First-principles data

compound	case	method	remark	adsorption energy relative to that on the clean surface (positive = destabilized) [eV]
OH on Ir(211) with 1.6 preadsorbed MeCp ligands per nm²	surface cell area 1.82 nm²	optB88-vdW//rev-vdW-DF2	the same calculation in rev-vdW-DF2 missed its lab check on clean surfaces; the clean surface's cell may differ in width	0.06
Ru(C2H5)Cp(CO)2 adsorbed on Ru(0001) precovered with 7.5 NH per nm²	surface cell area 1.59 nm²	r2SCAN+rVV10//rev-vdW-DF2	the same calculation in rev-vdW-DF2 missed its lab check on clean surfaces; the layer has a lower arrangement that the search missed	0.78
CH2CH2OH adsorbed on Rh(111) precovered with hexafluoroacetylacetonate at 1.3 per nm²	1.57 nm² cell, hfac: hexafluoroacetylacetonate	r2SCAN+rVV10//rev-vdW-DF2	the same calculation in rev-vdW-DF2 missed its lab check on clean surfaces; the slab's lower magnetic state isn't used; the clean surface's cell may differ in width	-0.36